Li2CaBeN2 (R-3m)
functional: HSE
computed smallest direct gap: 3.71 eV

CaMn2N2 (Immm)
functional: r²SCAN
computed smallest direct gap: 0.56 eV

AlSbO4 (I41md)
functional: GGA-PBE
computed smallest direct gap: 1.27 eV

KLiHgS2 (I-4m2)
functional: HSE
computed smallest direct gap: 1.98 eV
ρ: 4.38 g cm⁻³
formation energy with respect to competing phases: 20 meV per atom

ZrI3 (Pmmn)
functional: HSE
computed smallest direct gap: 0.98 eV

Rb2LiYBr6 elpasolite (Fm-3m)
functional: HSE
computed smallest direct gap: 5.28 eV

Cs2S2 (P-62m)
functional: HSE
computed smallest direct gap: 2.72 eV

Be2PF (R-3m)
functional: HSE
computed smallest direct gap: 3.65 eV

LaAcNiGaO6 (Cm)
functional: r²SCAN+U
computed smallest direct gap: 0.70 eV

cuprite Cu2O
functional: HSE
computed smallest direct gap: 2.06 eV
measured: band gap = 2.1 eV (direct)

Ac2MgO4 (I4/mmm)
functional: HSE
computed smallest direct gap: 4.04 eV

Zn2TeS (I-42d)
functional: HSEsol
computed smallest direct gap: 2.48 eV
ρ: 5.19 g cm⁻³
formation energy with respect to competing phases: 37 meV per atom

PbNb2O6 (Amm2)
functional: r²SCAN
computed smallest direct gap: 3.02 eV

NaLa3ZnO6 (R-3c)
functional: r²SCANh
computed smallest direct gap: 4.93 eV
ρ: 6.58 g cm⁻³
formation energy with respect to competing phases: 9 meV per atom

PI4Cl3 (P-1)
functional: HSE
computed smallest direct gap: 2.11 eV

CsZn4P3 (P4/mmm)
functional: HSE
computed smallest direct gap: 0.89 eV

CsMg6Se6Br (Imm2)
functional: r²SCANh
computed smallest direct gap: 3.81 eV
ρ: 3.47 g cm⁻³
formation energy with respect to competing phases: 44 meV per atom

Ge (P43212)
functional: HSE
computed smallest direct gap: 0.96 eV

LiLuMgTe3 (R3m)
functional: HSE
computed smallest direct gap: 2.81 eV

NaVO(PO4) (P21/c)
functional: r²SCAN
computed smallest direct gap: 0.98 eV

Cs3ScCl6 (I4/m)
functional: HSE
computed smallest direct gap: 5.70 eV

HgCl2 (Pnma)
functional: HSE
computed smallest direct gap: 4.11 eV
measured: band gap = 4.4 eV

Na2Ba2OTe2 (I4/mmm)
functional: HSE
computed smallest direct gap: 2.59 eV

K2Ag4Cr3O12 (P1)
functional: r²SCAN+U
computed smallest direct gap: 1.66 eV